Calculated properties

Q: What does r2SCAN give for WNi3Ga2 in P4/mmm?
A: The E_f is -0.2 eV/atom.

Task: estimate the LDA result for AlNiF6 in R-3 (remark: doubtful: it includes the strain energy of another functional's geometry).
Answer: E_f -2.7 eV/atom

Q: What does SCAN+rVV10 give for Ba2ScAuO4 in P4/mmm?
A: The E_f is -2.9 eV/atom.

Task: estimate the r2SCAN result for Mo2AlRh in I4/mmm.
Answer: E_f -0.3 eV/atom

Task: estimate the PBEsol result for BaSn2Te3 in C2/c.
Answer: E_f -0.7 eV/atom

Q: What does r2SCAN+D3(BJ) give for Sr3Cu2AgAs3 in R32?
A: The E_f is -0.9 eV/atom.

Task: estimate the PBEsol result for Mg2GeTe4 in I-42m.
Answer: E_f -0.4 eV/atom

Task: estimate the LDA result for TiMo2Al9 in Fmmm (remark: doubtful: it includes the strain energy of another functional's geometry).
Answer: E_f -0.4 eV/atom